- slab model of the orthorhombic Pca21 Hf₀.₅Zr₀.₅O₂ (100) surface (free-standing, 6 cation layers), Ps along c, interleaved Hf and Zr atomic layers, double-sided HF adsorption, 1 per side per 26 Å² cell: r2SCAN+rVV10 (remark: not checked against measurements; the bare film is only metastable; sensitive to the arrangement of H) IE shift vs. bare film (from bulk Ev, avg. of both faces) 0.14 eV
- rutile SnO2 (P42/mnm), Zn on Sn's site, charge -1, spin 1/2, about Cs symmetry, nucleus: Sn with 6 O at 2.01 to 2.08 Å, 4.69 Å from the atom with the most spin: HSE06 hybrid DFT N↑ − N↓ in the atom's Voronoi cell 0.000 electrons
- (10-10) face of AlN, otherwise bare, reaction Cl* + H* → HCl(g) (recombinative desorption) at two top atoms that face each other across a trough (Al-Cl and N-H), simulation cell of area 1.23 nm²: HSE06-D3(BJ)//r2SCAN+rVV10 (remark: its k-points omit Γ, so the gap may be too wide) computed electronic gap of the thin slab model with its surface states prior to the reaction step 3.64 eV, slab HOMO energy vs. vacuum before reaction -6.34 eV, lowest unoccupied energy level of the starting slab with respect to vacuum -2.70 eV, computed thin-slab band gap including surface states after the reaction and removal of any gaseous product 4.17 eV, E_HOMO (slab, vs. vacuum, after reaction, any gas product removed) -6.32 eV, E_LUMO − E_vac of the slab after reaction, with any gaseous byproduct removed -2.16 eV
- gas-phase metathesis SiH(CH₃)₂(N(CH₃)₂) + Al(CH₃)₃ → Si(CH₃)₃(N(CH₃)₂) + AlH(CH₃)₂: transition-state theory with Eckart tunneling on ωB97M-V//ωB97X-D3(BJ) (remark: not checked against measurements) log₁₀ reaction probability per collision (100 °C, high-pressure limit) -17.9, log₁₀ reaction probability per collision (200 °C, high-pressure limit) -15.8, log₁₀ reaction probability per collision (300 °C, high-pressure limit) -14.4, log₁₀ reaction probability per collision (400 °C, high-pressure limit) -13.4
- HfO₂(-111) (monoclinic, hydroxylated, terminal OH 2.3/nm², bridging OH 2.3/nm²), band of the antisymmetric Ga-C stretch of CH2 bonded to C and Ga (one mode per cell) at the reacting site after the step O-H* + GaEt3 → O-GaEt2* + C2H6, simulation cell of 1.3 nm²: rev-vdW-DF2 (remark: such values missed their lab check in r2SCAN+rVV10; the product may have lower forms) vibrational frequency in the harmonic approximation 548 1/cm
- cubic Sc2O3 (Ia-3), Al on Sc's site next to a vacancy of Sc, charge 0, C1 symmetry, local vibrational mode: the highest of 2 found about its light atoms, mainly a stretch of O-O: r2SCAN meta-GGA kinetic energy distribution (KED) fraction for the O atom in the defect 0.50, modal KE fraction (O neighbor, 1.33 Å from defect O) 0.50, displacement angle θ relative to ⟨110⟩ (defect O) 4 deg
- BiSbTe₃ (P2/m), Co_Sb center, ordered alloy: DD-RSH-CAM (remark: a further charge may be stable; this method missed its lab check) most positive stable charge 0.00 e, lowest thermodynamically stable charge state -1 e
- Cl-covered Si(001)-2×1, band of the Si-Cl stretch of Cl bonded to Si (mixed with the Si-Si stretch of Si bonded to three Cl and Si; one mode per cell) at the reacting site after the step SiCl2(g) + Cl* → SiCl3* (at a surface Si atom), 2.4 nm² cell: r2SCAN+rVV10 (remark: the product may have lower forms) contribution of the assigned motion to the band 57 %
- (0001)-oriented α-Al₂O₃ with a hydroxylated surface (15.3 bridging OH sites/nm²), band of the bend of OH bonded to two Al and Zn (mixed with the bend of OH bonded to two Al; the highest in wavenumber of 3 such; one mode per cell) at the reacting site after the step O-SiMe3* + ZnEt2 → O-ZnEt* + SiMe3Et (earlier: SiMe3(NMe2) binds at O-H and loses NMe2 as HNMe2), simulation cell of 1.4 nm²: r2SCAN+rVV10 (remark: such values missed their lab check in r2SCAN+rVV10; the product may have lower forms) vibrational frequency in the harmonic approximation 1117 1/cm, harmonic frequency with H replaced by D 812 1/cm
- AlCl3 adsorbed on Al-terminated θ-CuAl2(001) precovered with 2.2 acac per nm², 1.83 nm² cell, acac: acetylacetonate: rev-vdW-DF2 (remark: this method missed its lab check on clean surfaces; the surface itself rearranges; the layer rearranges into a lower form than its reference) Ead (negative = bound) -1.82 eV
- interstitial H in amorphous In-Ga-Zn oxide (In:Ga:Zn = 2:1:2), mean over samples: HSE06 (relaxed in HSE06) + transition-state theory with r2SCAN prefactors (remark: a learned potential made the glass; the activation energy is too high, to judge by measurements) log10(D [cm²/s]) (q = +1, T = 100 °C) -17.9
- amorphous gallium zinc oxide with an atomic Ga:Zn ratio of 1:5, O atom (bonded to 4 Zn; to 5 Zn without the defect; 3.02 Å from the defect) at interstitial H (charge +1; as a hydroxyl; nearest metals Zn at 2.5 Å, Zn at 2.5 Å, Zn at 2.6 Å, Zn at 2.8 Å and Zn at 2.9 Å): LAK on r2SCAN geometries (remark: such values missed their lab check; a learned potential made the glass; includes a lasting rearrangement of the glass) ¹⁷O quadrupolar coupling constant C_Q -2.48 MHz
- amorphous indium gallium oxide with an atomic In:Ga ratio of 3:1, O atom (bonded to 4 In; to 3 In without the defect; 3.30 Å from the defect) at an O vacancy (charge +2; the missing O was bonded to 2 In and 1 Ga; nearest metals Ga at 2.0 Å, In at 2.5 Å, In at 3.0 Å, In at 3.2 Å and Ga at 3.4 Å): HSE06 on r2SCAN geometries (remark: such values missed their lab check; a learned potential made the glass; includes a lasting rearrangement of the glass) ¹⁷O quadrupolar coupling constant C_Q 3.16 MHz
- Ge (Fd-3m), substitutional As on the Ge site at the 90° Shockley partial dislocation, Burgers vector 1/6⟨112⟩, line along ⟨110⟩, glide plane (111), core structure: glide set, with the single-period reconstruction, one defect per 16.1 Å of line: r2SCAN meta-GGA (remark: this method missed its lab check in Si) Eb to the dislocation (Eb > 0 attractive), EF at midgap, q_core = -1, q_bulk = +1 0.49 eV, defect–dislocation binding energy for q = +1, positive for attraction 0.22 eV
- uncovered Ta(110) surface, etch step CF4(g) → CF (on 3 Ta) + 3 F (each on 3 Ta) (CF4 breaking its C-F bond), cell area 1.23 nm²: transition-state theory on r2SCAN+rVV10 (remark: not checked against measurements) log10 of the rate in s⁻¹ at which a free site reacts over the barrier with the gas at 1 Torr, 25 °C -9.2, log10 of the rate in s⁻¹ at which a free site reacts over the barrier with the gas at 1 Torr, 250 °C -3.8, log10 of the rate in s⁻¹ at which a free site reacts over the barrier with the gas at 1 Torr, 600 °C -0.6, common logarithm of the elementary-step rate constant in s⁻¹ at 25 °C, referenced to the adsorbed state -1.6, common logarithm of the elementary-step rate constant in s⁻¹ at 250 °C, referenced to the adsorbed state 4.6
- interstitial hydrogen under the surface of ferromagnetic cobalt(0001), H: 2.1 at./nm², strongest-binding site 2.15–4.3 Å deep: rev-vdW-DF2 incorporation energy of H with μ_H = ½ E(H₂) (gas-phase molecule, negative if exothermic) 0.11 eV
- Cr at the coincidence heterointerface of Cu(111) on Si-terminated 3C-SiC(111), most stable site, solute coverage 1 atom per 0.72 nm², 13:9 coincidence cell, 13.9° rotation, SiC strained -1.4% and -1.4%: r2SCAN meta-GGA (remark: an idealized interface, with no sites tried inside the SiC) minimum Cr-C distance from the solute 2.41 Å, minimum Cr-Cu distance from the solute 2.54 Å, minimum Cr-Si distance from the solute 2.55 Å, Bader charge of the Cr solute 0.79 e, m_Hirshfeld of the Cr solute 3.15 Bohr magnetons, Cr solute Voronoi volume 12.6 Å3
- amorphous Ga₂O₃ (a-Ga₂O₃), O atom (bonded to 3 Ga; 2.53 Å from the defect) at interstitial H (charge -1; as H on metal; nearest metals Ga at 1.6 Å, Ga at 1.8 Å, Ga at 2.8 Å, Ga at 2.9 Å and Ga at 3.0 Å): HSE06 on r2SCAN geometries (remark: such values missed their lab check; a learned potential made the glass; usually not the lowest form at this charge) ¹⁷O quadrupolar coupling constant C_Q 5.57 MHz
- amorphous In-Ga-Zn oxide (In:Ga:Zn = 10:1:1), In atom (neighbours O at 2.11, 2.14, 2.15, 2.25 and 2.31 Å; H at 1.87 Å; nearest metal In at 2.95 Å; 1.87 Å from the defect) at interstitial H (charge -1; as H on metal; nearest metals In at 1.9 Å, In at 2.2 Å, Ga at 2.9 Å, Zn at 2.9 Å and In at 3.1 Å): LAK on r2SCAN geometries (remark: such values missed their lab check, which had only other elements; a learned potential made the glass; usually not the lowest form at this charge; the sign means little, as η is near 1) ¹¹⁵In NMR quadrupolar coupling parameter C_Q 220 MHz, asymmetry parameter η of the electric field gradient tensor 1
- LiF(100) surface, reaction Li* + F* + CH3COOH(g) → Li(CH3COO)* + HF(g) at a top Li atom (originally bonded to 5 F), cell area 1.18 nm²: HSE06-D3(BJ)//r2SCAN+rVV10 (remark: not checked against measurements) reaction energy of the ligand uptake step 0.44 eV
- Ta4N5 (I4/m), H trapped at a vacancy of N, the lowest of the inequivalent N sites, H next to 5 Ta, including the vacancy's formation, H taken from H2 gas, removed N referred to the pure element: RPBE on rescaled r2SCAN geometries (remark: not checked against measurements) E_sol (no ZPE) 2.18 eV, energy of dissolution (r2SCAN ZPVE included) 2.21 eV
- 4H-SiC, Si_C–Oᵢ complex, C(k) site, total magnetization 1 μ_B (q = +1) and 0 μ_B (q = 0): HSE06 hybrid DFT (remark: one charge is never the lowest (negative U)) mass-weighted lattice relaxation ΔQ between the +1 and 0 charge states 2.21 amu^½ Å, ΔR_max between charge states +1 and 0 0.26 Å
- NH₃* on Br-precovered Mo(321), 6.3 Br nm⁻², A = 1.11 nm²: rev-vdW-DF2 (remark: this method missed its lab check on clean surfaces; the layer rearranges into a higher form than its reference, and a lower one may exist) Ead (negative = bound) -1.05 eV, change in adsorption energy relative to the clean surface (positive = weaker binding) 0.14 eV
- sphalerite-structure GaN:(Mg,Ge) with 25 at.% Mg and 25 at.% Ge relative to all cations, σ = 0, single SQS configuration, Ga₂₄Mg₁₂Ge₁₂N₄₈: r2SCAN meta-GGA (remark: not checked against measurements) energy relative to the wurtzite phase 24.4 meV per formula unit